{"formula": "monoclinic InGaZnO4 (IGZO)", "sg": "P2/m, #10", "case": "P_O, Ga and Zn ordered in rows, charge +2, spin 1/2, on the O site with 2 Ga and 2 Zn at a mean 2.03 Å, about C1 symmetry, nucleus: O with 1 Ga at 1.96 Å and 3 In at 2.18 to 2.33 Å, 2.77 Å from the atom with the most spin", "xc": "PBEsol on HSE06 geometries", "remark": "this charge is never the stable one", "isotropic ¹⁷O hyperfine constant A_iso [MHz]": -6.50, "oxygen-17 anisotropic hyperfine constant b, defined by A∥ = a + 2b [MHz]": -6.69, "electric quadrupole interaction constant eQV_zz/h of O-17 [MHz]": -1.58, "Voronoi spin population of the atom [electrons]": 0.042}
{"formula": "low quartz (silica)", "case": "(C_O + Hf_Si) complex, charge +1, C1 symmetry, atom: the defect's C, with 1 O, 1 Si and 1 Hf as neighbours", "xc": "DFT (r2SCAN)", "maximum eigenvalue of the atom's 3×3 on-site Hessian block (all other atoms frozen) [eV/Å²]": 53.3, "middle eigenvalue of the on-site force-constant matrix with all other atoms held fixed [eV/Å²]": 20.1, "on-site force constant along the softest direction (all other atoms fixed) [eV/Å²]": 6.37}